Calculated properties

germanium (Ge) (Fd-3m), C on Ge's site at the Lomer edge dislocation, Burgers vector 1/2⟨110⟩, line along ⟨110⟩, glide plane (001), core structure: 5/7 ring, one defect per 16.1 Å of line
functional: r2SCAN
remark: this method missed its lab check in Si; the clean dislocation would itself be charged; the crystal between the cell's cores is strongly sheared
binding energy to the dislocation (positive if they attract, charge 0): 1.57 eV